Computed values

HSEsol gives the magnesium tin selenide Mg26SnSe27 (Fm-3m, #225) a V/N of 20.3 Å3/atom.